Q: What does B3LYP-D4/C-PCM with 12 explicit outer waters give for aqueous [VOF(OH)(H2O)3] (octahedral, doublet) (remark: a structure keeps a stray imaginary mode)?
A: The mean bond length ⟨V–F⟩ is 1.968 Å, the average V=O bond length is 1.601 Å, the average V–OH bond length is 1.938 Å, the average V–OH₂ bond length is 2.154 Å, the hydrogen-bond number N_HB (donor: solute, acceptor: outer waters) is 7 and the count of accepted hydrogen bonds from outer-sphere water is 4.